AlCmO3 (R-3c) (at 600 K) was studied in r²SCAN, where its cubic forces at classical thermal displacements percent of harmonic equals 15, its four phonon percent of heat carrying phonons scattering equals 26 and its tunnelling percent of conductivity equals 22.

Within r²SCAN, AgAlGeO4 (I-4, no. 82) (calculated at 300 K) is found to have a cubic forces at classical thermal displacements percent of harmonic of 16, a four phonon percent of heat carrying phonons scattering of 13 and a tunnelling percent of conductivity of 7.

Within r²SCAN, Ba2CaCuGa2F14 (C2/c) (at 300 K) is found to have a cubic forces at classical thermal displacements percent of harmonic of 20, a four phonon percent of heat carrying phonons scattering of 12 and a tunnelling percent of conductivity of 37.

Within r²SCAN, NiFeS4 (P21/c, no. 14) (calculated at 300 K) is found to have a cubic forces at classical thermal displacements percent of harmonic of 12, a four phonon percent of heat carrying phonons scattering of 5 and a tunnelling percent of conductivity of 1.

ordered CuIn0.5Ga0.5TeSe (C2, no. 5) (calculated at 300 K) was studied in r2SCAN+rVV10, where its cubic forces at classical thermal displacements percent of harmonic equals 22, its four phonon percent of heat carrying phonons scattering equals 14 and its tunnelling percent of conductivity equals 2.

Within r2SCAN+U, Y2CoGeO6 (P21/c) (at 300 K) is found to have a cubic forces at classical thermal displacements percent of harmonic of 14, a four phonon percent of heat carrying phonons scattering of 6 and a tunnelling percent of conductivity of 8.

Co7O2(AsO6)(AsO4) (Imma, no. 74) (calculated at 600 K) was studied in r2SCAN+U, where its cubic forces at classical thermal displacements percent of harmonic equals 22, its four phonon percent of heat carrying phonons scattering equals 8 and its tunnelling percent of conductivity equals 19.

Within r²SCAN, Hf2NiRuSb2 (I-42d) (at 300 K) is found to have a cubic forces at classical thermal displacements percent of harmonic of 12, a four phonon percent of heat carrying phonons scattering of 3 and a tunnelling percent of conductivity of 2.